First-principles data

monoclinic hafnium oxide (P21/c), pair made of a H interstitial and a H interstitial, net magnetization 0 μB (q = 0), 1 μB (q = -1) by DD-r²SCAN (remark: one charge is never the lowest (negative U)) → mass-weighted displacement ΔQ between the charge states (0/-1) 2.31 amu^½ Å, largest displacement of an atom between the charge states (0/-1) 0.91 Å